Calculated properties

[r2SCAN on r2SCAN+rVV10 geometries] bare Ge(100) in the p(2×2) buckled-dimer reconstruction, Pt atom (in C8H13Pt; bonded to 7 C, and to Ge of the surface) of reacted Pt(MeCp)Me3 (split into C8H13Pt (on Ge) and CH3 (on Ge)), adsorbed at a surface density of 0.78 × 10¹⁴ per cm² (remark: other products may be lower): ground-state q_Bader(Pt) = 0.21 e, Bader charge of Pt with the core hole (hole charge included) = 0.23 e, extra electrons in the adsorbate's Bader volumes with the core hole relative to the ground state (overestimate of charge transfer) = 0.41
[rev-vdW-DF2] α-cristobalite SiO2(101) surface with 4.9 single silanol groups per nm², band of the Si-O stretch of O bonded to Mg and Si (the higher in wavenumber of 2 such; one mode per cell) at the reacting site before the step Mg-O-H* + HfCl4 → Mg-O-HfCl3* + HCl (earlier: MgCp2 binds at O-H and loses Cp as CpH, then H2O replaces the grafted group's Cp with OH, releasing CpH), 1.6 nm² per periodic cell (remark: not checked against measurements; other bonds also changed, which the equation doesn't show): IR band intensity per simulation cell (electric field along the surface normal) = 240 km/mol
[LAK on r2SCAN geometries] amorphous In-Ga oxide (In:Ga = 1:5), O atom (neighbours Ga at 1.85 Å (which has 4 O), Ga at 1.91 Å (4 O), Ga at 1.96 Å (4 O); 2.23 Å from the defect) at an O vacancy (charge +2; the missing O was bonded to 3 Ga; nearest metals Ga at 1.8 Å, Ga at 2.3 Å, Ga at 2.4 Å, Ga at 2.5 Å and In at 3.5 Å) (remark: such values missed their lab check; a learned potential made the glass): nuclear quadrupole coupling constant C_Q of ¹⁷O = 5.77 MHz, η (EFG) = 0.45
[DD-PBE0 on HSE06 geometries] monoclinic hafnium oxide (P21/c, No. 14), Hf-site Ir (IrHf), charge -2, spin 1/2, about C1 symmetry, nucleus: Hf with 7 O at 2.04 to 2.21 Å, 3.56 Å from the atom with the most spin (remark: hardly checked against measurements for such a metal; this charge is never the stable one; the isotropic part lacks core polarization): A_iso(¹⁷⁷Hf) = 5.18 MHz, axial part (A∥ − A_iso)/2 of the ¹⁷⁷Hf hyperfine tensor = 0.45 MHz
[rev-vdW-DF2] the reaction Cu(hfac)(vtms)(g) + 1/2 H2(g) → Cu(s) + Hhfac(g) + vtms(g), Hhfac: hexafluoroacetylacetone (enol), hfac: hexafluoroacetylacetonate, vtms: vinyltrimethylsilane, SiC5H12 (remark: this method missed its lab check, putting depositions too far uphill): electronic energy of reaction = -0.03 eV, thermodynamic driving force as ΔG of reaction at 200 °C, each gas at 1 bar = -0.55 eV, thermodynamic driving force as ΔG of reaction at 300 °C, each gas at 1 bar = -0.66 eV, thermodynamic driving force as ΔG of reaction at 400 °C, each gas at 1 bar = -0.77 eV
[HSE06] monoclinic zirconia (P21/c, No. 14), Y-Si pair (YZr–SiZr), charge 0, spin 1/2, about C1 symmetry, nucleus: Zr with 7 O at 2.05 to 2.22 Å, 2.19 Å from the atom with the most spin (remark: a lower, rearranged state exists; the isotropic part is numerically unsure by about 3 MHz; the isotropic part lacks core polarization): zirconium-91 principal hyperfine coupling (smallest in magnitude) = 12.6 MHz, intermediate-magnitude principal value of the ⁹¹Zr hyperfine tensor = 14.7 MHz, ⁹¹Zr hyperfine interaction tensor eigenvalue of greatest magnitude = 15.8 MHz
[LDA] HfO2:(Gd,F) in the polar Pca2₁ phase, 12.5% cation-site Gd and 6.25% anion-site F, cell and ions relaxed to zero stress, single Hf28Gd4O60F4 SQS cell, single-domain state, 1 along the long axis, 3 along P measured from the fluorite phase (remark: not checked against measurements): 33 component of the piezoelectric stress tensor e = -1.30 C/m2, 31 component of the piezoelectric stress tensor e = -0.84 C/m2, 32 component of the piezoelectric stress tensor e = -1.09 C/m2, 15 component of the piezoelectric stress tensor e = -0.06 C/m2, 24 component of the piezoelectric stress tensor e = 0.72 C/m2
[TASK on r2SCAN geometries] ZnO (P63mc) with V on 2.78% of the Zn sites (1.2×10²¹ cm⁻³), periodic array of neutral dopants, at the undoped r2SCAN lattice, no spin-orbit coupling (remark: not checked against measurements): penetration of the Fermi level into the conduction band of the impurity-free host with as many electrons in a uniform positive background = 1.150 eV
[DD-RSH-CAM] fluorite calcium fluoride, Ca-site Pb (PbCa) (remark: a further charge may be stable): max. stable charge state q = 2 e, minimum stable charge state = -4 e
[r2SCAN ΔSCF on r2SCAN+rVV10 geometries] bare Si(100) in the p(2×2) buckled-dimer reconstruction, N atom (bonded to 2 C and Hf) of intact adsorbed HfCp(NMe2)3, adsorbed at a surface density of 0.85 × 10¹⁴ per cm² (remark: not checked against measurements; partly dissociated, with a bond stretched by over 18%): core-level shift of N 1s, referenced to N bonded to 2 C and Hf in isolated HfCp(NMe2)3, mean of 3 such atoms = 0.45 eV, ground-state (initial-state) contribution to the N 1s binding-energy shift relative to N bonded to 2 C and Hf in gaseous HfCp(NMe2)3, averaged over 3 such atoms = 2.09 eV, final-state (screening) part of the N 1s shift relative to N bonded to 2 C and Hf in gaseous HfCp(NMe2)3, a mean over 3 such atoms = -1.64 eV
[rev-vdW-DF2//r2SCAN+rVV10] H-terminated Ge(001)-(2×1), reaction SiHCl3(g) + H* → SiHCl2* + HCl(g) (exchange with a surface group; the molecule's Si atom gives one of its own H atoms to the leaving group, and takes the surface's) at a surface Sn atom next to Ge, in-plane supercell area 2.56 nm² (remark: not checked against measurements): energy of adsorption before reaction, with negative values for bound states = -0.29 eV, overall reaction energy, from separated reactants to separated products = 0.32 eV, ΔE_rxn from the separated reactants to the adsorbed products, prior to desorption = 0.20 eV, product desorption energy = 0.12 eV
[r2SCAN] In-Ga-Zn oxide (amorphous, 2:3:1 metal atomic ratio), O atom (bonded to 3 Ga; 3.87 Å from the defect) at interstitial H (charge -1; as a hydroxyl; nearest metals Ga at 2.3 Å, Zn at 2.5 Å, Zn at 2.8 Å, Ga at 2.9 Å and In at 2.9 Å) (remark: such values missed their lab check; a learned potential made the glass; it may ionize in a larger cell; metals trap two of the electrons, and in HSE06 such forms are almost never as stable as charge +1): nuclear quadrupole coupling constant C_Q of ¹⁷O = 5.94 MHz, η (EFG) = 0.29
[HSE06] HfSiO4 (I41/amd), Y on Hf's site next to Y on Hf's site, charge 0, spin 1, about C2h symmetry, nucleus: O with 1 Si at 1.68 Å and 2 Y at 2.35 to 2.45 Å, with the most spin, mean of 2 alike: p-projected spin magnetization within the atom's PAW sphere = 0.625 electrons
[B3LYP-D4/C-PCM with no outer waters] [TiF(OH)4]²⁻ dianion in the aqueous phase, tbp, doublet: d(Ti–F) = 2.034 angstrom, minimum titanium–oxygen bond length to an OH ligand = 1.959 angstrom, longest Ti–O(hydroxide) bond length = 2.040 angstrom
[DD-r2SCAN] zinc-blende GaAs (F-43m), Sn on Ga's site next to a vacancy of As, net spin 1 μB at charge +1 and 0 μB at charge 0, in a metastable form at charge +1 (remark: one charge is never the lowest (negative U)): (0/1+) CTL above the VBM = 0.51 eV, (0/1+) CTL below the CBM = 0.84 eV
[HSE06] sinoite (disilicon dinitride oxide), migration of the Mo interstitial, path: the lowest for long-range travel along one line, charge +2 (remark: a rival form or path lies close; not checked against measurements): migration volume ΔV_m = ∂E_m/∂P = -0.4 Å³
[r2SCAN+rVV10] SiH2Cl2 adsorbed on a fluorinated anatase TiO2(001) surface with 4.7 F per nm² in terminal (singly coordinated) sites, coverage 0.78 per nm², reacted: split into SiH2Cl (on O and Ti) and Cl (on Ti), 1 Si-Cl bond opened (remark: not checked against measurements; the real surface's reconstruction is left out; other products may be lower): adsorption energy with surface reaction, referenced to the gas-phase molecule (exothermic negative) = -0.92 eV
[r2SCAN+rVV10] polar orthorhombic (Pca21) HfO2 with La on 6.25% of the cation sites and Nb on 6.25% of the cation sites, clamped to the polar phase's (001) plane at 0% biaxial strain, in its own lowest orientation, one quasi-random Hf28La2Nb2O64 cell: V/N_cation = 33.78 Å³, average in-plane stress (positive = tensile, negative = compressive) = 0.0 GPa
[r2SCAN] InGaZnO4 (IGZO) (P2/m, No. 10), F-Mg pair (F_i–Mg_Zn), cation-ordered cell, M = 1 μB at charge 0, M = 0 μB at charge -1 (remark: the same atoms are lower as another defect; from an extrapolated curve; such values missed their lab check): relaxation energy in charge state 0, from the equilibrium geometry of charge state -1 = 0.36 eV, Huang–Rhys factor in charge state 0, starting from the geometry of charge state -1 = 8.2
[DD-PBE0 on r2SCAN geometries] interstitial Ga in low-density vitreous SiO2, charge state q = +1, electron chemical potential at midgap, average over the cells' most stable sites (remark: not checked against measurements; the glass is a bond-switching model): dissolution energy with respect to a free Ga atom = -2.34 eV
[LAK on r2SCAN geometries] β-Ga2O3 (C2/m) with Ta on 2.5% of the Ga sites (9.5×10²⁰ cm⁻³), periodic array of neutral dopants, site beside 6 O, at the undoped r2SCAN lattice, site symmetry m, no spin-orbit coupling (remark: not checked against measurements): band center of the lowest majority-spin Ta d-derived CB state above the valence-band maximum = 3.33 eV, bottom of the lowest-lying majority-spin tantalum d band in the conduction band above the valence-band edge = 3.21 eV, top of the lowest majority-spin Ta d level in the conduction band above the valence band edge = 3.44 eV, electron filling of the lowest-lying majority-spin tantalum d level within the conduction band = 100 %, localization on Ta of the lowest majority-spin Ta d level in the CB = 76 %
[LAK on r2SCAN geometries] amorphous In-Ga-Zn oxide (In:Ga:Zn = 5:1:3), O atom (bonded to 4 In; 3.57 Å from the defect) at an O vacancy holding one H (charge -1; as H on metal; the missing O was bonded to 3 In and 1 Zn; nearest metals In at 2.0 Å, In at 2.0 Å, Zn at 2.3 Å, In at 2.5 Å and In at 3.7 Å) (remark: such values missed their lab check; a learned potential made the glass; it may ionize in a larger cell; metals trap two of the electrons, and in HSE06 such forms are almost never as stable as charge +1): nuclear quadrupole coupling constant C_Q of ¹⁷O = 3.06 MHz
[RPBE on rescaled r2SCAN geometries] RuTi (Pm-3m, No. 221), one Cl atom captured by the Ru monovacancy, Cl with 4 Ti and 1 Ru neighbors, incl. vacancy formation, μ_Cl from HCl with H2 released, μ_Ru from pure Ru (remark: not checked against measurements): solution energy without ZPE correction = 4.28 eV, dissolution energy with r2SCAN zero-point correction = 4.28 eV
[r2SCAN+rVV10] 4H-SiC(0001), with one OH on each top Si atom, band of the bend of OH bonded to Si (5 modes per cell) at the reacting site after the step O-H* + MoO2Cl2 → O-MoO2Cl* + HCl, 1.0 nm² cell (remark: an idealized termination; the product may have lower forms): assigned motion's contribution to the vibrational band = 73 %